According to LAK ΔSCF on r²SCAN geometries, an O atom (neighbours In at 2.11 Å (which has 6 O), In at 2.16 Å (6 O), Zn at 2.27 Å (5 O), In at 2.32 Å (6 O)) in amorphous In-Ga-Zn oxide (In:Ga:Zn = 3:2:1) (defect-free, quenched sample 3) (remark: not checked against measurements; a learned potential made the glass) has a core-level O 1s binding-energy shift (relative to its element's mean in the defect-free film) of -0.52 eV.
At the r²SCAN+rVV10 level, the reaction Al-O + NH3 → Al-NH2 + H-O of one molecule with one Al-O bond in Al3O3N (amorphous) (at one 1.78 Å bond picked for a low transition state and for a low product, with the attacked Al bonded to 4 O and 1 N, and the leaving O to 3 Al at angles of 131° and 134° to the bond) (remark: a learned potential made the glass; other bonds change too) shows a zero-point correction to the energy of the molecule beside the bond before it reacts (relative to the free gas and the empty glass) of 0.17 eV.
At the r2SCAN level, an O atom (bonded to 2 In and 2 Ga at 1.87 to 2.56 Å) in amorphous In-Ga oxide (In:Ga = 1:1) (defect-free, quenched sample 5) (remark: such values missed their lab check; a learned potential made the glass; the sign means little, as η is near 1) shows a quadrupole coupling C_Q of ¹⁷O of -2.98 MHz and a field-gradient asymmetry η of 0.93.
At the r2SCAN level, an extra La atom in amorphous SiO2 of low density (mean over cells' lowest sites) (remark: not checked against measurements; the glass is a bond-switching model) shows a transition level above valence band (+2/+1) of 2.01 eV and a transition level above valence band (+1/0) of 4.92 eV.
According to PBE0-D3(BJ)//ωB97X-D3(BJ), the gas-phase ion-pair formation e⁻ + Mo(CO)(PMe3) → Mo(PMe3)⁻ (as loosely held pieces) + CO⁺ + e⁻ (remark: not checked against measurements) has a thermochemical threshold energy at 0 K of 15.62 eV.
According to RPBE on rescaled r²SCAN geometries, Cl trapped at a vacancy in Nb (Im-3m) (remark: not checked against measurements) has a log10 of the vacancies per host atom needed to trap half of the Cl (100 °C) of -37.1, a log10 of the vacancies per host atom needed to trap half of the Cl (400 °C) of -21.0 and a log10 of the vacancies per host atom needed to trap half of the Cl (800 °C) of -13.6.
At the HSE06-D3(BJ)//r²SCAN+rVV10 with a ωB97M-V cluster correction level, the reaction N-H* + AlH3(NEtMe2) → N-AlH2(NEtMe2)* + H2 (first ligand exchange) on (0001) face of β-Si3N4 bearing 6.0 NH2 and 6.0 NH per 100 Å² (in-plane supercell area of 1.50 nm²) (remark: not checked against measurements) shows an adsorption energy before reaction (negative if bound) of -0.89 eV, a reaction energy (from the separated reactants to the separated products) of -1.14 eV and a reaction energy (from the separated reactants to the adsorbed products, before desorption) of -0.90 eV.
According to r²SCAN+rVV10, CH4 on Ge(100)-(2×1) where every dimer carries one SH on one atom and one H on the other, the SH always on the same side of the row (adsorbed without dissociation, 0.78/nm²) (remark: not checked against measurements) has an adsorption energy (negative if bound) of -0.14 eV.
At the HSE06-D3(BJ)//r²SCAN+rVV10 level, the reaction AsH3(g) → AsH2* + H* (dissociative adsorption; AsH2 goes to the Al atom and H to the N atom) at two bonded surface atoms (bare Al and bare N) on clean AlN(11-20) slab (in-plane supercell area of 1.07 nm²) (remark: not checked against measurements) shows an adsorption energy before reaction (negative if bound) of -1.07 eV and a reaction energy (from the separated reactants to the product) of -1.71 eV.
According to r²SCAN+rVV10, SiO2(101)-supported Ta_4 (α-cristobalite phase, 2.4 –OSiMe3 and 2.4 –OH per nm² of surface) (most stable configuration found, no reaction with the surface) (remark: this method missed its lab check; may include a change of the surface itself; an atom lies within the surface; rests on an intact structure that is metastable against reacting with the surface) has an energy per atom relative to the bulk metal of 3.84 eV, a binding energy per atom against free atoms (positive if bound) of 4.47 eV and an energy to split into adsorbed clusters of 2 and 2 atoms of 5.28 eV.
According to r2SCAN, Zn on Hf's site near the interface of amorphous HfO2 on amorphous In3GaZn2O8 (2.5 Å into the amorphous HfO2 from interface 2, at a site bonded to 7 O, Fermi level at the VBM of amorphous In3GaZn2O8, against hcp Zn and hcp Hf) (remark: one site in one model; includes a wider rearrangement of the stack; not checked against measurements) has a formation energy (charge 0) of 9.60 eV.
At the LAK with a full core hole on r²SCAN geometries level, an O atom (of a hydroxyl; neighbours Ga at 1.86 Å (which has 4 O), Zn at 1.95 Å (4 O); H at 0.973 Å; 0.97 Å from the defect) at interstitial H (charge +1; as a hydroxyl; nearest metals Ga at 2.4 Å, Zn at 2.6 Å, Zn at 2.9 Å, Ga at 3.2 Å and Zn at 3.2 Å) in amorphous Ga-Zn mixed oxide with a molar Ga-to-Zn ratio of 1:1 (remark: such values missed their lab check; a learned potential made the glass; includes a lasting rearrangement of the glass) shows a shift of the onset of the O K-edge absorption (relative to the same atom without the defect) of 2.06 eV and a shift of the centroid of the O K-edge absorption (relative to the same atom without the defect) of 0.93 eV.
At the HSE06 level, a Sr-for-La substitution neighboring a Hf-for-La substitution in hexagonal lanthanum(III) oxide (charge +1, spin 1/2, about C1 symmetry, nucleus: O with 1 O at 2.42 Å and 5 La at 2.66 to 2.81 Å, with the most spin) (remark: a lower, rearranged state exists) shows a principal ¹⁷O hyperfine value (smallest in size) of 52.5 MHz, a principal ¹⁷O hyperfine value (middle in size) of 53.5 MHz, a principal ¹⁷O hyperfine value (largest in size) of -280 MHz and a core-polarization part of the isotropic ¹⁷O hyperfine coupling of 96.9 MHz.
According to PBEsol with a finer k-mesh on r²SCAN+rVV10 geometries, a short-circuited metal-insulator-metal stack (metal: W(110), insulator: wurtzite Al0.67Sc0.33N(0001)) (10-cation-plane alloy film, zigzag-chain minority-cation order, W (bcc) strained to match, abrupt contacts, single-domain state) (remark: the same calculation in r2SCAN+rVV10 missed its lab check; includes any change in the interface's bonding) has a change in the electron barrier on polarization switching (pointing away from the electrode minus toward it) of -0.46 eV.
According to r²SCAN with half a core hole, an O atom (neighbours Ga at 1.83 Å (which has 4 O), Zn at 2.02 Å (4 O), In at 2.09 Å (5 O); 2.58 Å from the defect) at an O vacancy (charge +2; the missing O was bonded to 2 In, 1 Ga and 1 Zn; nearest metals Zn at 2.2 Å, Ga at 2.3 Å, In at 2.5 Å, In at 2.5 Å and Ga at 3.2 Å) in amorphous oxide with a metal composition of In:Ga:Zn = 4:1:1 (broadening = 1 eV, energy calibrated to expt. ZnO peak) (remark: not checked against measurements; a learned potential made the glass; includes a lasting rearrangement of the glass) has a peak cross-section of the O K-edge absorption (1st of 2 peaks) of 1.36 Mb and a peak cross-section of the O K-edge absorption (2nd of 2 peaks) of 0.43 Mb.
At the r²SCAN ΔSCF level, a vanadium-for-Si substitution neighboring a Si antisite on the C site in 4H-silicon carbide (4H polytype, charge +3, on the C site with 4 Si at 1.88 to 1.90 Å, atom: V with 5 C at 2.08 to 2.69 Å and 6 Si at 2.20 to 2.59 Å, part of the defect) (remark: such values missed their lab check, which had only other elements) shows an initial-state part of the V 2p shift (relative to vanadium (V, which isn't a vacancy) on Si's site at charge +1) of -0.61 eV.